{"compound": "Pt2Ge3", "space_group": "No. 62", "system": "+0.8% strain applied along the [001] axis", "method": "DFT-r2SCAN", "mean density of states in a window of roughly ±0.4 eV centred on EF [states/eV per atom]": 0.258, "strain energy [meV per atom]": 0.595, "applied uniaxial stress (σ > 0 for tension) [GPa]": 1.441}